First-principles data

r²SCAN+rVV10//rev-vdW-DF2 predicts that the reaction CH2C(C)CH* → CH2CC* + CH* on Al-terminated RuAl(100) precovered with 1.9 tmm per nm² (1.07 nm² cell, tmm: trimethylenemethane) (remark: the same calculation in rev-vdW-DF2 missed its lab check on clean surfaces' barriers; the barrier may be far too high, as the path may not begin at the reactant's lowest pose) has an ETS(covered) − ETS(clean), both relative to the gas phase of -0.10 eV.